First-principles data

Calculations on silver incorporated on the zirconium sublattice in baddeleyite (O$_2$Zr) (charge 0, spin 1/2, about C1 symmetry, nucleus: Zr with 7 O at 2.05 to 2.29 Å, 2.12 Å from the atom with the most spin) with HSE06 (remark: a lower, rearranged state exists; the isotropic part is numerically unsure by about 3 MHz; the isotropic part lacks core polarization) yield an isotropic ⁹¹Zr hyperfine coupling a of 12.0 MHz.

Calculations on O$_2$_ad → 2 O_ad on Rh(211) with a preadsorbed Cl layer of 5.6 atoms nm⁻² (1.07 nm² cell) with rev-vdW-DF2 (remark: not checked against measurements; an adsorbed state may be short-lived) yield a reaction energy (each species adsorbed separately) of -1.81 eV.

Calculations on an O atom (bonded to 3 In and 1 Ga; 3.58 Å from the defect) at an O vacancy (charge +2; the missing O was bonded to 2 In and 2 Ga; nearest metals In at 1.8 Å, Ga at 2.1 Å, In at 2.2 Å, Ga at 2.6 Å and Ga at 3.4 Å) in non-crystalline In-Ga oxide of metal composition In:Ga = 2:1 with LAK on r2SCAN geometries (remark: such values missed their lab check; a learned potential made the glass; includes a lasting rearrangement of the glass) yield a quadrupole coupling C_Q of ¹⁷O of -1.65 MHz.

With PBE0-D3(BJ)//ωB97X-D3(BJ), we obtain for the gas-phase dissociative ionization e⁻ + NbCl5(PMe3) → NbCl5 + PMe3⁺ + 2 e⁻ (remark: not checked against measurements) a thermochemical threshold energy at 0 K of 8.97 eV.

With r2SCAN+rVV10, we obtain for Cu substituted at Al sites of the NiAl(110)/graphene bilayer coincidence interface (most stable site, one solute atom per 1.04 nm², matched at 9:20 surface cells, rotated by 30°, graphene strained by 0.8% and -1.2%) (remark: an idealized interface, with no sites tried inside the graphene) a shortest Cu-Ni distance from the solute of 2.42 Å, a shortest Cu-Al distance from the solute of 2.78 Å, a Bader charge of the Cu solute of -0.10 e and a Voronoi volume of the Cu solute of 11.5 Å³.

Calculations on the Ag_6 cluster on a 1T-SnS$_2$ monolayer (lowest form found, unreacted with the surface) with HSE06+D3(BJ)//r2SCAN+rVV10 (remark: the same calculation in r2SCAN+rVV10 missed its lab check; the program warned about an electronic state) yield a binding energy per atom against isolated adatoms (positive if bound) of 0.36 eV, a binding energy per atom against free atoms (positive if bound) of 1.93 eV and an energy to split into adsorbed clusters of 4 and 2 atoms of 1.24 eV.

With r2SCAN ΔSCF on HSE06 geometries, we obtain for a Si atom (bonded to 3 O at 1.63 to 1.70 Å and 1 Al at 2.53 Å; bonded to the added Al; at the interface) at an O vacancy with 2 Al in place of Hf and Zr beside it (charge -2; 1.0 Å into the orthorhombic Hf0.5Zr0.5O2 from the interface) in a stack of o-phase Hf$_{0.5}$Zr$_{0.5}$O$_2$(100) on an amorphous SiO$_2$ layer (remark: atoms' shifts narrowly missed their lab check; one small model of the interface; the alloy is an ordered stand-in; the frozen core made Si's shifts 12% too large in test molecules) a core-level Si 2p binding-energy shift (relative to the same atom without the defect) of -2.01 eV.

Calculations on the band of the Hf-N stretch of NH bonded to three Hf (mixed with the bend of NH bonded to three Hf; the higher in wavenumber of 2 such; one mode per cell) at the reacting site after the step N-H* + HfCl4 → N-HfCl3* + HCl on aminated monoclinic HfO2(001), with 3.8 bridging NH2 and 3.8 bridging OH per nm² (1.1 nm² cell) with r2SCAN+rVV10 (remark: such values missed their lab check in r2SCAN+rVV10; the product may have lower forms) yield a harmonic wavenumber of 661 cm-1.

Calculations on interstitial H near the interface of GeO2 on Ge(001) (7.7 Å into the Ge from interface 2, bonded to 2 Ge at charge +1, bonded to 1 Ge at charge -1) with r²SCAN (remark: one site in one model; its depth differs with its charge; the same calculation in HSE06 missed its lab check) yield a transition level above valence band of Ge (+1/-1) of 0.17 eV.

Calculations on an O atom (of a hydroxyl; neighbours Zn at 1.98 Å (which has 3 O), Zn at 2.01 Å (4 O), Zn at 2.15 Å (5 O); H at 1.002 Å; 1.0 Å from the defect) at interstitial H (charge -1; as a hydroxyl; nearest metals Zn at 2.3 Å, Zn at 2.7 Å, Zn at 2.7 Å, Ga at 2.8 Å and In at 2.8 Å) in a-InGaZnO (In:Ga:Zn = 1:1:4) with HSE06 ΔSCF on r2SCAN geometries (remark: a learned potential made the glass; metals trap two of the electrons, and in HSE06 such forms are almost never as stable as charge +1; includes a lasting rearrangement of the glass; without the cell's charged background, about 0.2 eV higher per unit of positive charge) yield a core-level O 1s binding-energy shift (relative to its element's mean in the defect-free film) of 0.87 eV.

With HSE06, we obtain for a Si vacancy with added 3 H near the interface of SiO2 on 4H-SiC(11-20) (2.3 Å into the 4H-SiC from interface 1) (remark: one site in one model; the defect moves or rebonds away from this site; a broken-symmetry spin state; not checked against measurements) a binding energy (positive if bound) relative to 3 free H atoms (charge 0 before and after) of 10.92 eV.

Calculations on the complex formed by boron incorporated on the carbon sublattice and aluminum incorporated on the silicon sublattice in 3C-CSi (3C polytype, charge -1, spin 1/2, about C3v symmetry, nucleus: Al with 3 C at 1.96 Å and 1 B at 2.13 Å, part of the defect, 2.13 Å from the atom with the most spin) with DD-PBE0 on HSE06 geometries yield a quadrupole coupling eQVzz/h of ²⁷Al of 10.8 MHz and a net spin on the atom (in its Voronoi cell) of 0.145 electrons.

Calculations on the ligand transfer O* + NbCl5 → O-NbCl4* + Cl*, which hands Cl to a top Mg atom (originally bonded to 5 O) on bare MgO(100) surface (1.41 nm² cell) with RPBE//r2SCAN+rVV10 (remark: not checked against measurements) yield an adsorption energy before reaction (negative if bound) of -1.01 eV.

With RPBE//rev-vdW-DF2, we obtain for dissociation of adsorbed C$_2$H$_6$ into C$_2$H$_5$* and H* on Al-terminated Ni$_2$Al$_3$(10$\bar{1}$1) an activation barrier from the adsorbed reactant of 1.25 eV and an energy of the transition state relative to the gas-phase reactant of 1.34 eV.

Calculations on an O atom (bonded to 3 Ga; 2.82 Å from the defect) at an O vacancy holding two H (charge +2; as one H on metal and a hydroxyl; the missing O was bonded to 3 Ga; nearest metals Ga at 1.8 Å, Ga at 2.1 Å, Ga at 2.1 Å, Ga at 3.1 Å and Ga at 3.6 Å) in amorphous In-Ga oxide (In:Ga = 1:5) with r²SCAN (remark: not checked against measurements; a learned potential made the glass; without the cell's charged background, about 0.2 eV higher per unit of positive charge; with the core hole its sign may differ) yield an initial-state O 1s binding-energy shift (relative to its element's mean in the defect-free film) of 0.35 eV and an initial-state O 1s binding-energy shift (relative to the same atom without the defect) of 0.13 eV.

Calculations on a Zn atom (bonded to 4 O; 2.61 Å from the defect) at an O vacancy holding two H (charge 0; as two H on metals; the missing O was bonded to 2 In and 2 Zn; nearest metals Zn at 2.1 Å, Zn at 2.1 Å, In at 2.2 Å, In at 2.8 Å and Zn at 3.2 Å) in amorphous In-Zn oxide (In:Zn = 1:5) with LAK on r2SCAN geometries (remark: such values missed their lab check; a learned potential made the glass) yield a quadrupole coupling C_Q of ⁶⁷Zn of 26.5 MHz.